compound & symmetry & case & method & remark & result \\
\hline
γ-Ge3N4 & Fd-3m & +2% uniaxial strain along [110], other dimensions held & DFT-PBE & doubtful & direction-averaged hole mass m$_h$ (harmonic mean) 0.923 mₑ \\
AsIn$_3$P$_2$ & P3m1, No. 156 & - & PET-OMat-S (machine-learned potential) & - & C$_{44}$ 25.65 GPa \\
Cu2AuIn2 & P3m1 & +2% biaxial strain in the (10-10) plane, other dimensions held & DFT-r2SCAN & - & density of electronic states g(E) within roughly 0.2 eV on either side of the Fermi level 0.247 states/eV per atom \\
As$_4$B$_2$Ba$_3$ & P2$_1$2$_1$2$_1$, No. 19 & - & DFT-PBEsol & - & direction-averaged hole mass m$_h$ (harmonic mean) 1.373 mₑ \\
LiInO2 & I41/amd & +3% biaxial strain in the (001) plane, other dimensions held & PBEsol+D3(BJ) & - & strain energy 18.70 meV per atom; mean biaxial stress (tension positive) 8.376 GPa \\
Al2AsP & R-3m & - & WC & - & density of electronic states g(E) within roughly 0.2 eV on either side of the Fermi level 0.324 states/eV per atom; avg. Fermi velocity v$_F$ 7.116 10⁵ m/s \\
RuNiAl2 & P4/mmm & -1.6% biaxial strain in the (001) plane & LAK & - & density of electronic states g(E) within roughly 0.2 eV on either side of the Fermi level 0.340 states/eV per atom; avg. Fermi velocity v$_F$ 5.413 10⁵ m/s; strain energy 7.604 meV per atom; mean biaxial stress (tension positive) -5.848 GPa \\
ordered LiFeP$_{0.5}$As$_{0.5}$ & P4mm, No. 99 & - & DFT-PBE & doubtful: it includes the strain energy of another functional's geometry & ΔE$_f$ -0.56 eV/atom \\